Calculated properties

Formula & Space group & System & Method & Result & observed \\
\hline
hexagonal BeN$_2$W & P6$_3$mc & - & DFT-r2SCAN & crystallographic density D$_x$ 10.35 g/cm³; decomposition energy (negative if stable) -94 meV atom⁻¹; energy of cohesion 6.25 eV atom⁻¹ & - \\
HfSiO4 & I41/amd & - & DFT-r2SCAN & crystallographic density D$_x$ 6.95 g/cm³; decomposition energy (negative if stable) -40 meV atom⁻¹; energy of cohesion 7.18 eV atom⁻¹ & density 6.95 g/cm³ (zircon type (hafnon), synthetic) \\
tetragonal LiO$_2$Tl & I4$_1$/amd & - & DFT-r2SCAN & crystallographic density D$_x$ 8.46 g/cm³; decomposition energy (negative if stable) 33 meV atom⁻¹; energy of cohesion 3.57 eV atom⁻¹ & - \\
rhombohedral Al$_3$Ba$_4$H$_4$Si$_3$ & R3m & - & r²SCAN+rVV10 & crystallographic density D$_x$ 3.95 g/cm³; decomposition energy (negative if stable) 21 meV atom⁻¹; energy of cohesion 3.68 eV atom⁻¹; Fermi-level density of states 0.10 per eV per atom & - \\
monoclinic AlN$_3$SiSr & Cc & - & DFT-r2SCAN & crystallographic density D$_x$ 4.18 g/cm³; decomposition energy (negative if stable) 5 meV atom⁻¹; energy of cohesion 5.54 eV atom⁻¹ & AlN3SiSr (orthorhombic, Cmc21): density 4.145 g/cm³ (calculated from X-ray cell) \\
monoclinic Th$_2$Ir$_4$B$_4$C$_2$H & C2 & no spin & DFT-r2SCAN & crystallographic density D$_x$ 13.66 g/cm³; energy of cohesion 6.96 eV atom⁻¹; Fermi-level density of states 0.34 per eV per atom & - \\
rhombohedral As$_6$O$_{25}$Si$_4$Sn & R-3c & - & DFT-r2SCAN & crystallographic density D$_x$ 3.55 g/cm³; decomposition energy (negative if stable) 33 meV atom⁻¹; energy of cohesion 4.91 eV atom⁻¹ & - \\
Cd2B3O6 & I-43m & - & DFT-r2SCAN & crystallographic density D$_x$ 5.36 g/cm³; decomposition energy (negative if stable) -6 meV atom⁻¹; energy of cohesion 5.59 eV atom⁻¹ & - \\
hexagonal NdNiSb & P6$_3$/mmc & - & DFT-PBE & crystallographic density D$_x$ 7.84 g/cm³; decomposition energy (negative if stable) 19 meV atom⁻¹; Fermi-level density of states 0.50 per eV per atom & - \\
trigonal AsGaIZn & P-3m1 & - & r²SCAN+rVV10 & crystallographic density D$_x$ 5.17 g/cm³; decomposition energy (negative if stable) 81 meV atom⁻¹; energy of cohesion 2.70 eV atom⁻¹ & - \\
orthorhombic CdF$_6$Pb$_2$ & Immm & - & DFT-r2SCAN & crystallographic density D$_x$ 7.49 g/cm³; decomposition energy (negative if stable) 13 meV atom⁻¹; energy of cohesion 3.85 eV atom⁻¹ & - \\
spinel Al$_2$CdO$_4$ & Fd-3m & - & DFT-r2SCAN & crystallographic density D$_x$ 5.21 g/cm³; decomposition energy (negative if stable) 28 meV atom⁻¹; energy of cohesion 5.50 eV atom⁻¹ & - \\